DFT results

We ran PBEsol on an atomically thin sheet of WSnS4 (remark: doubtful) and found that its density of states within about 0.2 eV of the Fermi energy is 0.277 states/eV per atom. We ran SCAN on TaAs [F-43m] and found that its density of states within about 0.2 eV of the Fermi energy is 1.150 states/eV per atom and its average band velocity magnitude at EF is 3.064 10⁵ m/s. We ran AM05 on Ti3Mn [Pm-3m] and found that its density of states within about 0.2 eV of the Fermi energy is 1.700 states/eV per atom, its average band velocity magnitude at EF is 2.810 10⁵ m/s, its spin polarization P close to the Fermi level is 0.34 % and its highest spin moment of any atom is 2.195 μ_B. We ran revPBE+D3(BJ) on AuBi4 [#68] (remark: doubtful) and found that its density of states within about 0.2 eV of the Fermi energy is 0.416 states/eV per atom.